Computed values

BaTe₃(100) surface (P4̄2₁m) (7.9 Å film) was studied in HSE06, where its electron affinity equals 4.0 eV.